formula, space group, system, theory, remark, result
gas-phase reaction MoCl5 + H2O → MoCl4(OH) + HCl, -, -, PBE0-D3(BJ), -, "transition-state imaginary wavenumber (magnitude) 570 cm^-1; dTS(O-H), breaking bond 1.388 Å; dTS(Mo-Cl), breaking bond 2.745 Å; internuclear distance of the partially formed Cl-H bond in the activated complex 1.419 Å; internuclear distance of the partially formed Mo-O bond in the activated complex 1.994 Å"
B_Ta defect 2.2 Å below the Ta(110) surface, -, -, RPBE on rescaled rev-vdW-DF2 geometries, the same calculation in rev-vdW-DF2 missed its lab check on pure metals; a host atom moved far off its site, "B-on-Ta defect formation energy E_f (chemical potentials: gas-phase BH3 − 3/2 H2 for B, elemental solid for Ta) 0.28 eV; energy change on moving the impurity to this site from an equivalent site 4.6 Å below the surface -0.66 eV"
4H-SiC, P63mc, "Si on C's site next to interstitial H, 4H polytype, charge 0, spin 1/2, on the hexagonal site of C, about Cs symmetry, nucleus: C with 4 Si at 1.87 to 1.90 Å, 4.78 Å from the atom with the most spin", r²SCAN on HSE06 geometries, this charge is never the stable one, local spin population from Voronoi analysis 0.033 electrons
"substrate-free ZrO2 film 8 cation layers thick, cut parallel to the (-101) plane of the monoclinic P21/c crystal", -, 3 HF adsorbed on each surface per 35 Å² cell, one-shot HSE06 on r²SCAN+rVV10 orbitals and geometries, not checked against measurements; sensitive to the arrangement of H, "ionization potential change ΔI compared with the bare slab (bulk valence band top to vacuum level, both faces averaged) 1.30 eV"
a-SiO2 slab with 4.1 surface OH per nm², -, "reaction [C4H7O2]* + Hf(NMe2)4 → NMe2* + [C4H7O2]Hf(NMe2)3 (Hf(NMe2)4 = tetrakis(dimethylamido)hafnium) at a full inhibitor layer of butanoic acid (bound by nPrCOOH + OH* → C4H7O2* + H2O; 3.4 per nm²), less one molecule per cell,, 1.45 nm² surface unit cell", rev-vdW-DF2//r²SCAN+rVV10, not checked against measurements; one patch of a glass that a learned potential made; the by-product is still bonded; the slab has a lower form, "E_rxn (isolated reactants to intermediate, byproduct retained) -0.11 eV"
HF2⁻-induced splitting of Si(OH)3-OSiF3 (SiO2 model cluster) at its Si–O bond under aqueous conditions, -, "1 M etchant, 3 more waters treated explicitly, associative channel", B3LYP-D4/C-PCM, this method missed its lab check, rise in G at 25 °C evaluated between the same two points as the ωB97M-V barrier 27.8 kJ/mol
amorphous InGaZnO4 with 6.9 OH per nm², -, "reaction O-MoO2Cl* + H2O → O-MoO2(OH)* + HCl (co-reactant's ligand exchange; following O-H* + MoO2Cl2 → O-MoO2Cl* + HCl; the grafted Mo is bonded to one O and one OH of the surface), 1.16 nm² cell", rev-vdW-DF2//r²SCAN+rVV10, r2SCAN+rVV10 missed its lab check on barriers; a higher saddle may lie on the way; no saddle was found; one patch of a glass that a learned potential made; the barrier may be largely the molecule's release from another site, activation barrier from the adsorbed state 1.29 eV
polar orthorhombic (Pca21) Hf0.5Zr0.5O2 with Ce on 25% of the cation sites, -, "stress-free, one quasi-random Hf12Zr12Ce8O64 cell, single domain, axis 1 the long one and 3 along the polarization as counted from fluorite", r²SCAN+rVV10, functionals disagree widely, "clamped-ion contribution to the piezoelectric constant e33 0.58 C/m²; piezoelectric tensor component e33, internal-displacement contribution -1.89 C/m²"